Computed values

Task: estimate the r2SCAN meta-GGA result for amorphous Ga₂₂.₆Sn₁₀.₈Hf₃.₇O₆₂.₉ (remark: a learned potential made the glass).
Answer: DC dielectric constant 12.876

Task: estimate the r2SCAN meta-GGA result for amorphous Nb₁₇.₄Ti₁₁.₈Zn₁.₉O₆₈.₉ (remark: a learned potential made the glass).
Answer: DC dielectric constant 25.796

Q: What does r2SCAN meta-GGA give for amorphous Si₃₀.₂B₂.₁Sr₂.₁O₆₅.₆ (remark: a learned potential made the glass)?
A: The DC dielectric constant is 4.407.

Q: What does r2SCAN meta-GGA give for amorphous Sn₂₁.₉Ge₉.₄In₂.₄O₆₆.₃ (remark: a learned potential made the glass)?
A: The DC dielectric constant is 15.006.

Task: estimate the r2SCAN meta-GGA result for amorphous SiCN:H (41 at.% Si, 31 at.% C, 13 at.% N and 15 at.% H, density 2.603 g/cm³) (remark: a learned potential made the glass).
Answer: DC dielectric constant 9.614

Q: What does r2SCAN meta-GGA give for amorphous Si₂₈.₂Al₅.₁B₂.₉O₅₄.₉N₈.₉ (remark: a learned potential made the glass)?
A: The DC dielectric constant is 4.707.

Task: estimate the r2SCAN meta-GGA result for amorphous Si₂₅.₉Sr₁₁.₁O₆₃ (remark: a learned potential made the glass).
Answer: DC dielectric constant 7.016

Task: estimate the r2SCAN meta-GGA result for amorphous Hf₁₇.₉La₈.₁Ta₅.₄Ti₂.₄O₆₆.₂ (remark: a learned potential made the glass).
Answer: DC dielectric constant 20.747

Task: estimate the r2SCAN meta-GGA result for amorphous Si₃₆.₆Ca₂.₈O₂₉.₇N₃₀.₉ (remark: a learned potential made the glass).
Answer: DC dielectric constant 6.805

Task: estimate the r2SCAN meta-GGA result for amorphous Si₂₁.₃B₉.₇Li₂.₉P₂.₂O₆₄ (remark: a learned potential made the glass).
Answer: DC dielectric constant 4.199

Task: estimate the r2SCAN meta-GGA result for amorphous Al₂₆.₂Hf₁₀.₄Si₅O₃₅N₂₃.₄ (remark: a learned potential made the glass).
Answer: DC dielectric constant 12.151

Task: estimate the r2SCAN meta-GGA result for amorphous Hf₃₀.₅Sc₄.₅Si₂.₂O₄₃.₉N₁₈.₈ (remark: a learned potential made the glass).
Answer: DC dielectric constant 22.723

Task: estimate the r2SCAN meta-GGA result for amorphous In₂₆.₈Sn₅.₅Ga₄.₇Zn₂.₄O₆₀.₆ (remark: a learned potential made the glass).
Answer: DC dielectric constant 14.844

Task: estimate the r2SCAN meta-GGA result for amorphous Ti₁₃.₁Nb₁₁Ta₆.₄O₆₉.₆ (remark: a learned potential made the glass).
Answer: DC dielectric constant 26.797

Task: estimate the r2SCAN meta-GGA result for amorphous Nb₁₄.₅Hf₉.₁Ta₄.₂Ti₂.₄O₆₉.₈ (remark: a learned potential made the glass).
Answer: DC dielectric constant 18.551

Task: estimate the r2SCAN meta-GGA result for amorphous Si₂₁.₂B₁₈.₈O₃₉N₂₁ (remark: a learned potential made the glass).
Answer: DC dielectric constant 4.906

Task: estimate the r2SCAN meta-GGA result for amorphous SiBN:H (8 at.% Si, 50 at.% B, 19 at.% N and 23 at.% H, density 1.718 g/cm³) (remark: a learned potential made the glass).
Answer: DC dielectric constant 6.268

Q: What does r2SCAN meta-GGA give for amorphous Al₂₂.₆Hf₁₂.₂Ti₂.₂O₆₂.₉ (remark: a learned potential made the glass)?
A: The DC dielectric constant is 12.757.

Q: What does r2SCAN meta-GGA give for amorphous arsenic-selenium (49 at.% As and 51 at.% Se) (remark: a learned potential made the glass)?
A: The DC dielectric constant is 11.989.

Q: What does r2SCAN meta-GGA give for amorphous Sn₂₁.₃Zn₁₈.₁O₆₀.₆ (remark: a learned potential made the glass)?
A: The DC dielectric constant is 14.854.

Q: What does r2SCAN meta-GGA give for amorphous SiCN:H (44 at.% Si, 20 at.% C, 12 at.% N and 24 at.% H, density 2.240 g/cm³) (remark: a learned potential made the glass)?
A: The DC dielectric constant is 8.803.

Task: estimate the r2SCAN meta-GGA result for amorphous Si₂₂.₁B₇.₆Zr₄.₈O₆₅.₄ (remark: a learned potential made the glass).
Answer: DC dielectric constant 5.165

Q: What does r2SCAN meta-GGA give for amorphous silicon-selenium (28 at.% Si and 72 at.% Se) (remark: a learned potential made the glass)?
A: The DC dielectric constant is 6.069.

Task: estimate the r2SCAN meta-GGA result for amorphous Al₂₉.₆Hf₅.₂Mg₅.₂O₆₀ (remark: a learned potential made the glass).
Answer: DC dielectric constant 10.262